Computed values

Compound	Space group	Case	Method	Remark	Result
fluorinated α-Al2O3(0001), with 15.3 bridging F per nm², after replacing 1.5 O per nm² by 2 F each	-	removal of one surface atom as AlF3(g), 1.37 nm² cell	r²SCAN+rVV10	not checked against measurements; a rebuilt layer, which a real surface needn't reach; an upper bound	removal energy (at the easiest site found, with any ligands taken from the surface) 3.37 eV
Rh	Fm-3m	free-standing 1.76 nm thick (111) film, 8 atomic layers, with 8 O atoms/nm² adsorbed in an ordered layer on the top face	RPBE on rescaled r²SCAN geometries	not checked against measurements; for the clean film: the relaxation wasn't fully converged	adsorption energy per O atom (against ½ O2, negative if bound, without zero-point energy) -1.56 eV
cyclo[CH2CH2CH2CHCH] adsorbed on Sc/Si-terminated ScSi(010) (axes c < a < b)	-	-	rev-vdW-DF2	this method missed its lab check; the program warned about an electronic state	adsorption energy (negative if bound) -0.86 eV; formation energy (against CH4(g) and H2(g)) 3.95 eV
clean Si(100)-p(2×2) surface with asymmetric dimers	-	surface Si atom (bonded to 3 Si, and to C of the adsorbate; 0.3 Å below the adsorbate-free surface's top heavy atom) beside reacted BMe3 (split into C2H6B (on Si) and CH3 (on Si)), surface coverage 0.85 nm⁻²	HSE06 ΔSCF on r²SCAN+rVV10 geometries	its lab check passed, but had no case like this; other products may be lower	core-level Si 2p3/2 binding energy (from the vacuum level of the adsorbate-free surface, calibrated to one measured line) 104.39 eV; core-level Si 2p3/2 binding-energy shift (relative to the substrate's own line) 0.10 eV
the gas-phase dissociative electron attachment e⁻ + SiCpMe2 → SiMe2 + Cp⁻	-	-	CCSD(T)//ωB97X-D3(BJ)	not checked against measurements	thermochemical threshold energy at 0 K 0.21 eV
Cu(cyclo[CH2CH2CHCHCH2CHCHCH]) adsorbed at the (111) face of Cu	-	-	rev-vdW-DF2	-	shortest bond from adsorbate Cu to surface Cu 2.43 Å; longest Cu-C bond length within the adsorbate 2.35 Å; longest C-C bond length within the adsorbate 1.54 Å
single gas-phase pair of neutral Ca and Re atoms	-	lowest electronic state found, relative to the separated-atom limit	scalar-relativistic PBE0	not checked against measurements; lacks spin-orbit coupling, which matters here	interaction energy (1 Å apart) 139.3 eV; interaction energy (1.1 Å apart) 87.79 eV; interaction energy (1.2 Å apart) 56.05 eV; interaction energy (1.3 Å apart) 35.49 eV; interaction energy (1.4 Å apart) 22.11 eV; interaction energy (1.5 Å apart) 13.64 eV
BCl3⁻ + AsH3⁺ ion-pair channel of gas-phase BCl3(AsH3) under electron impact	-	-	B2GP-PLYP-D3(BJ)//ωB97X-D3(BJ)	not checked against measurements	thermochemical threshold energy at 0 K 9.18 eV
scission of surface-bound CH2NH2 into surface-bound CH2 and NH2 on Ru(0001)	-	-	optB88-vdW//rev-vdW-DF2	the same calculation in rev-vdW-DF2 missed its lab check	activation barrier from the adsorbed reactant 1.16 eV
interstitial H in amorphous InGaZnO4 of low density (4.75 g/cm³)	-	168-atom sample no. 6	r²SCAN	a learned potential made the glass; the activation energy is too high, to judge by measurements	long-range migration barrier from the deepest site (charge +1) 1.47 eV
O vacancy near the interface of amorphous Al2O3 on cubic bixbyite In2O3(001)	-	2.4 Å into the bixbyite In2O3 from interface 1, total charge 0, reaction: the O vacancy + H2 → 2 H on its cations	r²SCAN+rVV10 + transition-state theory with a kT/h prefactor	one path at one site in one model; not checked against measurements	log10 of the zero-point-corrected forward rate per second (at 125 °C) 10.0; log10 of the zero-point-corrected forward rate per second (at 400 °C) 11.4
ferroelectric orthorhombic HfO2	-	Mo_i	HSE	-	distance from the Mo atom to its nearest neighbour, O (charge +6) 1.80 Å; distance from the Mo atom to its nearest neighbour, O (charge +5) 1.84 Å; distance from the Mo atom to its nearest neighbour, O (charge +4) 1.92 Å; distance from the Mo atom to its nearest neighbour, O (charge +3) 2.00 Å; distance from the Mo atom to its nearest neighbour, O (charge +2) 2.02 Å; distance from the Mo atom to its nearest neighbour, O (charge +1) 2.06 Å